compound  space group  method  remark  result
tetragonal MoRh₃Ga₂  P4/mmm  HSE06  -  calculated Eg 0.00 eV
monoclinic InAl₂GaAs₂Sb₂  Pm  r²SCAN  -  calculated smallest direct gap 0.405 eV
cubic ZrCo₂Zn  Fm-3m  r²SCAN  -  crystallographic density Dx 8.525 g/cc; mean nearest-neighbour distance 2.589 Å; cell parameter a 5.980 Å; average Zr-site bond length (8 nearest neighbors) 2.589 Å
monoclinic BaAgIBr₂  C2/m  vdW-DF3-opt2  doubtful: it includes the strain energy of another functional's geometry  ΔH_mix relative to BaAgI₃ (C2/m) and BaAgBr₃ (C2/m) 15.51 meV per atom